Computed values

When BaAl2Ge2 (I4/mmm, No. 139) is calculated with AM05, the mean density of states in a window of roughly ±0.4 eV centred on EF is 0.240 states/eV per atom.

When LaIrRhO6 (P312, No. 149) is calculated with optB88-vdW (remark: not the ground state), the mean density of states in a window of roughly ±0.4 eV centred on EF is 0.696 states/eV per atom, the spin polarization near the Fermi level is -7.68 % and the highest spin magnetic moment among all atomic sites is 0.800 μB.

When Ge substituting for Ga (next to 1 P and 3 Sb) in Ga3PSb2 (P3m1) (8.33% Ge) is calculated with PBEsol, the mean density of states in a window of roughly ±0.4 eV centred on EF is 0.185 states/eV per atom.

We ran PBEsol on Sc2SnAs (R-3m) and found that its mean density of states in a window of roughly ±0.4 eV centred on EF is 0.370 states/eV per atom.

When Cd substituting for Ga in Ba2Au6ZnGa (R-3m) (1 in 4) is calculated with HSE12s, the mean density of states in a window of roughly ±0.4 eV centred on EF is 0.368 states/eV per atom.

When CaCoMnGe2 (I-4m2, No. 119) is calculated with HSE06, the mean density of states in a window of roughly ±0.4 eV centred on EF is 0.274 states/eV per atom, the spin polarization near the Fermi level is 19.01 % and the highest spin magnetic moment among all atomic sites is 3.954 μB.

When a Ni-for-Co substitution (Ni_Co) in CoSi4 (P3_121, No. 152) (1-in-6 replacement) is calculated with vdW-DF-cx, the mean density of states in a window of roughly ±0.4 eV centred on EF is 0.242 states/eV per atom.

We ran rev-vdW-DF2 on As substituting for Rh in Nb3Rh (Pm-3n) (1 in 8) and found that its mean density of states in a window of roughly ±0.4 eV centred on EF is 0.899 states/eV per atom.

We ran HSE06 on the neutral H interstitial (H_i) in Pt7Cu5 (Pmm2, No. 25) (36-site supercell) and found that its mean density of states in a window of roughly ±0.4 eV centred on EF is 0.445 states/eV per atom.

When Ni5Ru3 (Amm2) is calculated with vdW-DF3-opt1, the mean density of states in a window of roughly ±0.4 eV centred on EF is 1.571 states/eV per atom.

We ran HSE06 on a Ni-for-Pd substitution (Ni_Pd) (next to 4 In, 6 Pd and 4 Zn) in Pd3ZnIn2 (P4/mmm, No. 123) (1-in-12 replacement) and found that its mean density of states in a window of roughly ±0.4 eV centred on EF is 0.301 states/eV per atom.

When a F-for-O substitution (F_O) (next to 2 Nb) in NaBa3Nb2O9 (P-3m1, No. 164) (1-in-18 replacement) is calculated with r²SCAN, the mean density of states in a window of roughly ±0.4 eV centred on EF is 0.432 states/eV per atom.

We ran PBEsol on Co substituting for Ni in MnNi2Zn (Fm-3m) (1 in 16) and found that its mean density of states in a window of roughly ±0.4 eV centred on EF is 0.595 states/eV per atom, its spin polarization near the Fermi level is -16.05 %, its total spin moment per cell is 34.63 μB and its highest spin magnetic moment among all atomic sites is 3.263 μB.

We ran HSE06 on Pt substituting for Ti in TiS (P63/mmc) (1 in 18) (remark: doubtful) and found that its mean density of states in a window of roughly ±0.4 eV centred on EF is 0.435 states/eV per atom.

We ran r²SCAN on a Cu-for-Ga substitution (Cu_Ga) in BaAu2GaGe (Cmme, No. 67) (1-in-6 replacement) and found that its mean density of states in a window of roughly ±0.4 eV centred on EF is 0.478 states/eV per atom.

We ran PBEsol on a neutral Co vacancy (next to 3 Al and 9 Co) in Co5Al (P-62m) (36-atom cell) and found that its mean density of states in a window of roughly ±0.4 eV centred on EF is 1.183 states/eV per atom, its spin polarization near the Fermi level is -52.13 % and its highest spin magnetic moment among all atomic sites is 1.503 μB.

We ran PBEsol on a neutral S self-interstitial (S_i) in Zr4SnS8 (R-3m, No. 166) (26-site supercell) and found that its mean density of states in a window of roughly ±0.4 eV centred on EF is 0.362 states/eV per atom.

When 4Hb-TaS2 is calculated with PBEsol, the mean density of states in a window of roughly ±0.4 eV centred on EF is 0.523 states/eV per atom.

We ran rVV10 on N substituting for O in WTlOBr4 (P-1) (1 in 4) and found that its mean density of states in a window of roughly ±0.4 eV centred on EF is 0.540 states/eV per atom.

We ran r²SCAN+rVV10 on Re substituting for Mo (site 1 of 2) in TaW4Mo3 (Pmmm) (1 in 12) and found that its mean density of states in a window of roughly ±0.4 eV centred on EF is 0.423 states/eV per atom.

We ran r²SCAN on Mn8N (Fm-3m, No. 225) (remark: doubtful) and found that its mean density of states in a window of roughly ±0.4 eV centred on EF is 0.769 states/eV per atom, its spin polarization near the Fermi level is -24.51 % and its highest spin magnetic moment among all atomic sites is 4.271 μB.

When fcc Cu is calculated with TPSS, the mean density of states in a window of roughly ±0.4 eV centred on EF is 0.295 states/eV per atom.

We ran PBEsol on a neutral Fe vacancy (V_Fe) in Fe3PtNi4 (R-3m, No. 166) (32-site supercell) and found that its mean density of states in a window of roughly ±0.4 eV centred on EF is 1.065 states/eV per atom, its spin polarization near the Fermi level is -51.39 %, its total spin moment per cell is 41.16 μB and its highest spin magnetic moment among all atomic sites is 2.756 μB.

We ran r²SCAN on the neutral B interstitial (B_i) in Ag4Al3 (P1, No. 1) (28-site supercell) and found that its mean density of states in a window of roughly ±0.4 eV centred on EF is 0.270 states/eV per atom.

When a Sn-for-Sb substitution (Sn_Sb) in half-Heusler MgPdSb (x_Sn = 5%) is calculated with r²SCAN, the mean density of states in a window of roughly ±0.4 eV centred on EF is 0.373 states/eV per atom.

When a neutral Al vacancy (V_Al) (site 1 of 2) in Mo12IrNiAl2 (Pmm2, No. 25) (32-site supercell) is calculated with LDA (remark: doubtful: the average over energy may be far from the value at the Fermi level itself, and can even change the other way), the mean density of states in a window of roughly ±0.4 eV centred on EF is 0.884 states/eV per atom.

When a neutral In vacancy in BaRuIn3 (Pm-3m) (40-atom cell) is calculated with HSE06, the mean density of states in a window of roughly ±0.4 eV centred on EF is 0.517 states/eV per atom.

When a Lu-for-Sc substitution (Lu_Sc) in Ba3Sc2ZrO9 (P-3m1, No. 164) (1-in-4 replacement) is calculated with BEEF-vdW, the mean density of states in a window of roughly ±0.4 eV centred on EF is 0.867 states/eV per atom.

We ran r²SCAN on a Hf-for-Sc substitution (Hf_Sc) in ScIrAu2 (P4/mmm, No. 123) (1-in-8 replacement) and found that its mean density of states in a window of roughly ±0.4 eV centred on EF is 0.194 states/eV per atom.

We ran r²SCAN+D3(BJ)-ATM on As3Se2 (R-3m, No. 166) and found that its mean density of states in a window of roughly ±0.4 eV centred on EF is 0.406 states/eV per atom.

We ran PBEsol on Zr2Ti5NiSi8 (Pm, No. 6) and found that its mean density of states in a window of roughly ±0.4 eV centred on EF is 0.538 states/eV per atom.

We ran HSE06 on Ti6Co2NiPd3 (Cmmm, No. 65) and found that its mean density of states in a window of roughly ±0.4 eV centred on EF is 0.758 states/eV per atom.